Simulation summary

Within DFT (PBE), FeNi2B3 [C2/m] is found to have a magnetic moment of 0.12 μB per atom.
Within HSE06 hybrid DFT, hexagonal SnSiC2 [P6_3mc] (P3m1 order with 50% unlike pairs) is found to have a theoretical band gap of 1.95 eV.
W2Se3Te [Pmm2] was studied in optB88-vdW (remark: doubtful: it includes the strain energy of another functional's geometry), where its formation energy equals -0.37 eV per atom.
Within MACE-MPA-0 (machine-learned potential), Sr2TiHfO6 [P4mm] is found to have a lowest optical phonon at the zone centre (negative if imaginary) of -74.60 cm⁻¹.
Within optB88-vdW, ZrWN2 [R-3m] is found to have a density of states within about 0.2 eV of the Fermi level of 0.486 states/eV per atom and a mean Fermi velocity of 6.008 10⁵ m/s.
Within GW (G₀W₀@PBE), Ba2HfO4 [I4/mmm] is found to have a theoretical smallest direct gap of 4.877 eV.
Within RPBE, η-Hf3N2 (+2% uniaxial strain along [0001]) is found to have a theoretical band gap of 0.00 eV.
TiW4 [Fmmm] (-0.8% biaxial strain in the (001) plane) was studied in DFT (PBEsol), where its volume equals 15.6 Å³ per atom.
Within DFT (PBE), rhombohedral MgSnAs2 [R3m] is found to have a volume of 29.2 Å³ per atom.
Within DFT-LDA, rhombohedral PbGe2Si5 [R3m] is found to have a formation energy of 0.15 eV per atom.
Within DFT (PBE), a freestanding sheet of CuSe is found to have a theoretical band gap of 0.00 eV.
Within r2SCAN meta-GGA, rhombohedral VNbCSi [R3m] is found to have a volume of 12.9 Å³ per atom.
Within vdW-DF2, TiGe [P4/nmm] (on the lattice of TiCu) is found to have a density of states at the Fermi level of 1.053 states/eV per atom and a mean Fermi velocity of 3.569 10⁵ m/s.
Al2PAs [R3m] (+1% uniaxial strain along [0001]) was studied in HSE06@PBE, where its theoretical band gap equals 2.02 eV.
orthorhombic PtCu2Al3 [Fmm2] (at 4.5 GPa) was studied in r2SCAN meta-GGA, where its density of states within about 0.2 eV of the Fermi level equals 0.321 states/eV per atom.
orthorhombic PdAuSn8 [C222] (+2% biaxial strain in the (001) plane, other dimensions held) was studied in AM05 (remark: doubtful: the k-mesh, or the interpolation on it, may be too coarse), where its density of states within about 0.2 eV of the Fermi level equals 0.422 states/eV per atom.